| Compound | System | Functional | Remark | Result |
|---|---|---|---|---|
| gaseous TiCl3(NHMe) | name: trichloro(methylamido)titanium | PBE0-D3(BJ)//ωB97X-D3(BJ) | not checked against measurements; the ion is at best metastable | adiabatic ionization energy 9.04 eV |
| gaseous GaMe2(NHMe) | name: dimethyl(methylamido)gallium | B2GP-PLYP-D3(BJ)//ωB97X-D3(BJ) | not checked against measurements | adiabatic ionization energy 7.89 eV |
| gaseous PCl3 | name: phosphorus trichloride | r2SCAN-D4//ωB97X-D3(BJ) | not checked against measurements | adiabatic ionization energy 9.51 eV; adiabatic electron affinity 1.47 eV; anion vertical detachment energy 3.61 eV |
| gaseous GeH3Cl | name: chlorogermane | CCSD(T)//ωB97X-D3(BJ) | not checked against measurements | adiabatic ionization energy 11.09 eV; adiabatic electron affinity 0.06 eV; anion vertical detachment energy 2.08 eV |
| gaseous CHFC | - | ωB97M-V//ωB97X-D3(BJ) | not checked against measurements | adiabatic ionization energy 10.95 eV |
| gaseous [CuI]2 | name: copper monoiodide dimer | r2SCAN-D4//ωB97X-D3(BJ) | not checked against measurements | adiabatic ionization energy 8.21 eV; adiabatic electron affinity (the anion is rearranged) 1.63 eV |
| gaseous N2H | name: diazenyl radical | r2SCAN-D4//ωB97X-D3(BJ) | the neutral has a lower form | adiabatic ionization energy 8.53 eV |
| gaseous SiH3CH2CH2SiH2 | - | ωB97M-V//ωB97X-D3(BJ) | not checked against measurements | adiabatic ionization energy 6.13 eV |
| gaseous MnF3 | name: manganese trifluoride | r2SCAN-D4//ωB97X-D3(BJ) | not checked against measurements | adiabatic ionization energy 11.15 eV; vertical electron affinity 1.98 eV; adiabatic electron affinity 2.87 eV; anion vertical detachment energy 4.07 eV |
| gaseous AuBr3 | name: gold tribromide | r2SCAN-D4//ωB97X-D3(BJ) | not checked against measurements | adiabatic ionization energy (the cation is rearranged) 9.25 eV; vertical electron affinity 3.89 eV; adiabatic electron affinity 4.25 eV; anion vertical detachment energy 4.39 eV |
| gaseous WFCl | name: chlorofluorotungsten | r2SCAN-D4//ωB97X-D3(BJ) | not checked against measurements; a ground state's spin is unsure | adiabatic ionization energy 7.82 eV; vertical electron affinity 1.29 eV; adiabatic electron affinity 1.65 eV; anion vertical detachment energy 1.62 eV |
| gaseous VH2 | name: vanadium dihydride | ωB97M-V//ωB97X-D3(BJ) | not checked against measurements | adiabatic ionization energy (the cation is rearranged) 6.82 eV; vertical electron affinity 0.58 eV; adiabatic electron affinity 0.70 eV; anion vertical detachment energy 1.00 eV |